Crystal; System; Theory; Remark; Result
one Xe atom on free-standing monolayer h-BN with a triangular nine-atom hole (six B and three N) whose 9 rim atoms each carry one H; -; transition-state theory on HSE06-D3(BJ) on r2SCAN+rVV10 geometries; "not checked against measurements; rough, by a factor of ten or more; no tunnelling"; "log10 of the crossing frequency in s⁻¹ through a single pore from the gas at 1 bar, 25 °C -0.3; log10 of the crossing frequency in s⁻¹ through a single pore from the gas at 1 bar, 400 °C 3.3"
c-C(CHC)CHCHCHCH/Ru(0001); -; optB88-vdW//rev-vdW-DF2; the same calculation in rev-vdW-DF2 missed its lab check; formation energy relative to CH4(g) and H2(g) 5.77 eV
gaseous In(OiPr)⁻; doublet, anion of: isopropoxoindium; ωB97X-D3(BJ); -; energy of zero-point vibrations 2.626 eV
Rh + La system (two neutral atoms in free space); lowest electronic state found, classical scattering by the repulsive part of the potential, by centre-of-mass energy; scalar-relativistic LDA; not checked against measurements; "σ_MT(E = 100 eV) 4.86 Å²; σ_MT(E = 300 eV) 3.36 Å²; σ_MT(E = 1000 eV) 1.98 Å²; σ_MT(E = 3000 eV) 1.08 Å²"